Computed values

We ran DFT (PBEsol) on a neutral O interstitial in FeAl6 in Cmcm (28-atom cell) and found that its N(E) within ~0.4 eV of EF is 0.358 states/eV per atom. We ran DFT (PBE) on a sheet of CdCoBr4 and found that its vertical distance between the top and bottom atoms is 3.070 Å and its mean separation ⟨d⟩ between cobalt and its 6 closest neighbors is 2.617 Å. When Zn_Mg^0 in orthorhombic MgZn3O4 in Pmm2 (cell size N_atoms = 32) is calculated with r2SCAN meta-GGA, the mean outward relaxation of the nearest neighbours around the defect is 0.016 Å and the largest displacement of a host atom is 0.018 Å. We ran PET-OMAD-S (machine-learned potential) on Ga3Al3As5N in P31m and found that its G_VRH is 41.68 GPa, its Hill-averaged Young's modulus is 106.1 GPa, its maximum zone-centre vibrational frequency of the computational cell is 571.5 cm-1, its mixing enthalpy with respect to P3m1 GaAlN2 and P3m1 GaAlAs2 is 47.11 meV atom⁻¹, its ν (Hill average) is 0.273 and its polycrystalline P-wave velocity is 5.346 km s⁻¹.